Simulation summary

1. Fe2Co5RuGa8 [I4/mmm]: BEEF-vdW (remark: doubtful: it includes the strain energy of another functional's geometry) enthalpy of mixing ΔH_mix from the P4/mmm end members FeCo3Ga4 and FeRu3Ga4 3.396 meV/atom